Calculated properties

At the DLPNO-CCSD(T)/CBS//B3LYP-D4 plus ωB97M-V/SMD solvation level, the aqueous cleavage of the Si-O bond of Si(OSiH3)(OH)2-OSiH3 (a cluster model of SiO2) by acid hydrolysis with H3O⁺ (3 further explicit waters, etchant at 1 mol/L, associative path) (remark: this method missed its lab check; probably too high, as the hydronium must stay beside the bond) shows a ΔG of the reactant complex vs. separated reactants (25 °C) of 35.2 kJ/mol, a ΔG of TS1 for Si-O bond formation at 25 °C with respect to the separate reactants of 87.6 kJ/mol, a relative free energy ΔG of the adduct IM1 at 25 °C (separated reactants taken as zero) of 87.1 kJ/mol, a Gibbs free energy of the second transition state (H transfer) relative to the separated reactants at 25 °C of 93.7 kJ/mol, a free energy of intermediate 2 (an adduct) with respect to the isolated reactants at 25 °C of 82.5 kJ/mol and a relative Gibbs energy of TS3 (Si-O scission and H transfer, 25 °C, separated reactants = 0) of 93.4 kJ/mol.
At the DLPNO-CCSD(T)/CBS//B3LYP-D4 plus ωB97M-V/SMD solvation level, the aqueous cleavage of the Si-Cl bond of SiH3-Cl by water (helped by HF) (3 further explicit waters, etchant at 1 mol/L, associative path) (remark: this method missed its lab check) shows a ΔG of the reactant complex vs. separated reactants (25 °C) of 29.0 kJ/mol, a G(adduct intermediate) − G(separated reactants) at 25 °C of 29.7 kJ/mol, a Gibbs free energy of TS2 (Si–Cl bond cleavage with 4 H transfers) relative to the separated reactants at 25 °C of 45.1 kJ/mol and a relative free energy of the product complex (PC) at 25 °C, with the sum of the isolated reactants set to zero of 12.2 kJ/mol.
According to PBE0-D3(BJ)/SMD//B3LYP-D4, In–O bond cleavage in In(OH)2(H2O)-OIn(OH)2(H2O) (a cluster model of In2O3) by Cl⁻ in aqueous solution (3 additional explicit waters, etchant concentration 1 mol/L, via initial coordination of the entering group to the metal) (remark: this method missed its lab check; includes the metal's uptake of water; the metal may hold too few waters; forms with a further bridge, which can be much lower, were left out) has a ΔG of the reactant complex vs. separated reactants (25 °C) of -26.5 kJ/mol, a ΔG of TS1 for In-Cl bond formation at 25 °C with respect to the separate reactants of -13.1 kJ/mol, a Gibbs free energy change from the separated reactants to the bond-intact intermediate bearing a new non-water ligand on the metal center at 25 °C of -45.0 kJ/mol, a Gibbs free energy change ΔG on going from the separated reactants to the second TS (In–O scission) at 25 °C of -10.3 kJ/mol and a relative free energy of the product complex (PC) at 25 °C, with the sum of the isolated reactants set to zero of -21.9 kJ/mol.
According to PBE0-D3(BJ)/SMD//B3LYP-D4, NH3-mediated Si–N bond cleavage in the Si(OH)3-NHSiH3 cluster model of SiN_x in water (plus 3 explicit H2O, etchant conc. 1 M, proceeding associatively) (remark: this method missed its lab check) has a ΔG of the reactant complex vs. separated reactants (25 °C) of 6.9 kJ/mol, a Gibbs free energy of the first transition state (Si-O bond formation and H transfer) relative to the separated reactants at 25 °C of 58.6 kJ/mol, a relative free energy ΔG of the adduct IM1 at 25 °C (separated reactants taken as zero) of 53.3 kJ/mol, a Gibbs free energy of the second transition state (H transfer) relative to the separated reactants at 25 °C of 58.6 kJ/mol, a free energy of intermediate 2 (an adduct) with respect to the isolated reactants at 25 °C of 33.6 kJ/mol and a G_rel of the 3rd TS (Si-N bond-forming step, T = 25 °C, zero at separated reactants) of 89.7 kJ/mol.